DFT results

1. O* on Ir(111) with 13.6 pre-adsorbed F* per nm², cell cross-section 1.03 nm^2: rev-vdW-DF2 minimum adsorbate–surface O–Ir distance 1.94 Å